Computed values

Formula & Symmetry & Case & Theory & Remark & Result \\
\hline
non-crystalline InGaZnO₄ formed by cooling at 3 kelvin per picosecond & - & Ga atom (bonded to 5 O; 3.45 Å from the defect) at an O vacancy (charge 0; the missing O was bonded to 3 In and 1 Zn; nearest metals Zn at 1.7 Å, In at 1.8 Å, In at 2.6 Å, In at 3.1 Å and In at 3.3 Å) & LAK on r²SCAN geometries & such values missed their lab check; a learned potential made the glass & gallium-71 quadrupolar coupling C_Q 17.6 MHz \\
Si₂N₂O & Cmc2₁, orthorhombic & Cu substituting for Si, minimum-energy configuration at every charge state & HSE06 & the supercell may bias an open shell's anisotropy; not checked against measurements & change in defect formation energy at -1.5% volumetric strain under hydrostatic deformation, charge state -1, Fermi level at the VBM 105 meV; change in defect formation energy at +1.5% volumetric strain under hydrostatic deformation, charge state -1, Fermi level at the VBM -109 meV; change in defect formation energy at -2% biaxial strain in the (001) plane for charge state -1, with the Fermi level at the VBM 237 meV; change in defect formation energy at +2% biaxial strain in the (001) plane for charge state -1, with the Fermi level at the VBM -347 meV; change in defect formation energy at -1% strain under uniaxial stress along [100], charge state -1, Fermi level at the VBM 82 meV; change in defect formation energy at +1% strain under uniaxial stress along [100], charge state -1, Fermi level at the VBM -99 meV \\
LaIrAs & I41md & r2SCAN structure & LAK + Boltzmann transport with a constant mean free path & not checked against measurements & orbital MR (B ⊥ I, Bλ = 100 T nm, three-axis average) 1.8 %; orbital MR (B ⊥ I, Bλ = 1000 T nm, three-axis average) 45 %; orbital LMR at B × MFP = 100 T nm (mean of three axes) 0.48 %; orbital LMR at B × MFP = 1000 T nm (mean of three axes) 9.3 % \\
bare Ru(0001) & - & H2O adsorbed on a full inhibitor layer of hexafluoroacetylacetone (enol) (bound by Hhfac → C5HO2F6* + ½ H2; 2.5 per nm²), 1.57 nm² cell, gas at 10 Pa & transition-state theory on rev-vdW-DF2//r²SCAN+rVV10 & r2SCAN+rVV10 missed its lab check on layers' densities and losses; includes a rearrangement of the surface & log10(θ) at adsorption-desorption equilibrium for the intact molecule, 250 °C, reactions ignored -6.5 \\
AlH₃Cl* dissociation to AlH₂Cl* + H* at the (110) surface of tungsten & - & - & rev-vdW-DF2 & this method puts whole depositions too far uphill & ΔE_r (each adsorbed species calculated separately) -0.22 eV \\
In-Ga-Zn oxide (amorphous, 2:1:3 metal atomic ratio) & - & In atom (bonded to 5 O; 3.54 Å from the defect) at an O vacancy holding one H (charge -1; as H on metal; the missing O was bonded to 1 In, 1 Ga and 2 Zn; nearest metals In at 1.9 Å, Ga at 1.9 Å, Zn at 2.4 Å, Zn at 2.4 Å and Zn at 3.4 Å) & HSE06 on r²SCAN geometries & such values missed their lab check, which had only other elements; a learned potential made the glass; it may ionize in a larger cell; metals trap two of the electrons, and in HSE06 such forms are almost never as stable as charge +1 & ¹¹⁵In C_Q -315 MHz \\
gas-phase reaction Te(NEtMe)2 → TeH(NEtMe) + MeN=CHMe & - & - & CCSD(T)//PBE0-D3(BJ) & not checked against measurements & enthalpy of reaction at 298 K 48.7 kJ mol⁻¹ \\
amorphous Si₃N₄ with 4.3×10¹⁴ cm⁻² NH₂ and 4.3×10¹⁴ cm⁻² NH & - & reaction N-H* + HfCl4 → N-HfCl3* + HCl at a full inhibitor layer of CF3COOH (bound by CF3COOH + NH2* → C2O2F3* + NH3; 3.4 per nm²), 10 Pa gas pressure, 1.16 nm² cell & transition-state theory on rev-vdW-DF2//r²SCAN+rVV10 & not checked against measurements; from a constrained structure, not a true saddle; its edge-sharing tetrahedra may be unusually reactive; one patch of a glass that a learned potential made; the slab has a lower form; with estimated vibrations & Arrhenius E_a of the reaction from the adsorbed state at 250 °C 1.31 eV; common logarithm of the forward reaction rate coefficient (per second, from the adsorbed state) at 250 °C 0.5; log10(k_rev/s⁻¹) at 250 °C 11.4; log10 γ (γ = reaction probability per collision) at 250 °C -11.8 \\